r2SCAN with HSE06 band edges predicts that ScZn/Ga2AsP(001) (remark: this method failed its lab check) has an electron barrier of 0.83 eV and a hole barrier of 0.97 eV.